DFT results

gaseous VOCl3, name: trichlorooxovanadium by B2GP-PLYP-D3(BJ)//ωB97X-D3(BJ) (remark: not checked against measurements; spin-contaminated) → vertical ionization energy 11.81 eV
gaseous Ru(NH2)3, name: triamidoruthenium by B2GP-PLYP-D3(BJ)//ωB97X-D3(BJ) (remark: not checked against measurements) → vertical ionization energy 7.76 eV, vertical electron affinity 0.75 eV, adiabatic electron affinity 0.83 eV, anion vertical detachment energy 0.75 eV
gaseous Ru(CO)3(thf), name: tricarbonyl(tetrahydrofuran)ruthenium by PBE0-D3(BJ)//ωB97X-D3(BJ) (remark: not checked against measurements) → vertical ionization energy 7.45 eV, adiabatic ionization energy 6.59 eV, vertical electron affinity 0.35 eV, adiabatic electron affinity 0.81 eV, anion vertical detachment energy 1.89 eV
gaseous OF2, name: oxygen difluoride by PBE0-D3(BJ)//ωB97X-D3(BJ) (remark: not checked against measurements) → vertical ionization energy 13.11 eV, adiabatic electron affinity (the anion is much stretched) 2.55 eV, anion vertical detachment energy (the anion is much stretched) 3.95 eV
gaseous Al(iPr)3, name: triisopropylaluminium by PBE0-D3(BJ)//ωB97X-D3(BJ) → vertical ionization energy 8.12 eV, adiabatic ionization energy 7.47 eV
gaseous TeF6, name: tellurium hexafluoride by B2GP-PLYP-D3(BJ)//ωB97X-D3(BJ) (remark: not checked against measurements) → vertical ionization energy 15.52 eV, adiabatic ionization energy 14.59 eV, vertical electron affinity 1.57 eV, anion vertical detachment energy 4.11 eV
gaseous NbEtCl4, name: tetrachloro(ethyl)niobium by r2SCAN-D4//ωB97X-D3(BJ) (remark: not checked against measurements) → vertical ionization energy 9.66 eV, adiabatic ionization energy 8.43 eV, vertical electron affinity 2.08 eV, adiabatic electron affinity 2.51 eV, anion vertical detachment energy 2.67 eV
gaseous MgCl(NCO), name: chloro(isocyanato)magnesium by r2SCAN-D4//ωB97X-D3(BJ) (remark: not checked against measurements) → vertical ionization energy 10.23 eV, adiabatic ionization energy 10.20 eV, vertical electron affinity 0.57 eV, adiabatic electron affinity 1.25 eV, anion vertical detachment energy 2.04 eV
gaseous AsH(NHMe)2, name: bis(methylamino)arsine by ωB97M-V//ωB97X-D3(BJ) (remark: not checked against measurements) → vertical ionization energy 8.59 eV, adiabatic ionization energy 7.90 eV
gaseous SiCl3Br, name: bromotrichlorosilane by r2SCAN-D4//ωB97X-D3(BJ) (remark: this method's mean absolute error is over its lab check's limit) → vertical ionization energy 10.71 eV
gaseous Hf(vinyl)Cl3, name: trichloro(vinyl)hafnium by B2GP-PLYP-D3(BJ)//ωB97X-D3(BJ) (remark: not checked against measurements) → vertical ionization energy 10.54 eV, adiabatic ionization energy 9.44 eV, vertical electron affinity 0.48 eV, adiabatic electron affinity 0.82 eV, anion vertical detachment energy 1.67 eV
gaseous SiEt(OMe)3, name: ethyltrimethoxysilane by ωB97M-V//ωB97X-D3(BJ) (remark: not checked against measurements) → vertical ionization energy 9.99 eV, adiabatic ionization energy 8.95 eV
gaseous Al(O2CH)2, name: bis(formato)aluminium by CCSD(T)//ωB97X-D3(BJ) (remark: not checked against measurements) → vertical ionization energy 7.62 eV, adiabatic ionization energy 6.08 eV, vertical electron affinity 0.52 eV, adiabatic electron affinity (the anion is rearranged) 1.58 eV, anion vertical detachment energy (the anion is rearranged) 3.27 eV
gaseous Li(Me-amd), name: (N,N'-dimethylacetamidinato)lithium by r2SCAN-D4//ωB97X-D3(BJ) (remark: not checked against measurements) → vertical ionization energy 6.59 eV, adiabatic ionization energy 6.35 eV
gaseous SnCl2(NHMe2), name: dichloro(dimethylamine)tin by ωB97M-V//ωB97X-D3(BJ) (remark: not checked against measurements) → vertical ionization energy 8.96 eV, adiabatic ionization energy 8.48 eV, adiabatic electron affinity 0.75 eV, anion vertical detachment energy 2.10 eV
gaseous ZrCl4(thf), name: tetrachloro(tetrahydrofuran)zirconium by PBE0-D3(BJ)//ωB97X-D3(BJ) (remark: not checked against measurements) → vertical ionization energy 10.26 eV, adiabatic ionization energy 9.44 eV, vertical electron affinity 0.70 eV, adiabatic electron affinity 1.12 eV, anion vertical detachment energy 1.51 eV